DFT results

Compound; Symmetry; Functional; Result
MnLa2SiF4; P4/nmm; r²SCAN+U; mean atomic volume 16 Å³ per atom
IrOs4CoRe2; Amm2; r²SCAN; mean atomic volume 14 Å³ per atom
Co3AsO6; R3; r²SCAN+U; "maximum local moment m_max 2.56 Bohr magnetons; saturation magnetization 0.00 T; energy by which FM order is favored over the best competing order -6 meV per magnetic atom"
AlLi5Te4; P2_1/m; PBE+D3; calculated Eg^dir 2.00 eV
In3Au2Sb; Cmmm; r²SCAN; formation energy from the elements -0.2 eV per atom
LaIr2B; Cmcm; r²SCAN; "ρ 13.32 g/cm^3; decomposition energy (negative if stable) 97 meV atom⁻¹; cohesive energy Ec 6.82 eV per atom; electronic DOS g(EF) 0.13 per eV per atom"
VScFe2O6; R3; r²SCAN+U; formation energy from the elements -2.4 eV per atom
PtLu2; Pnma; r²SCAN; bulk modulus 86 GPa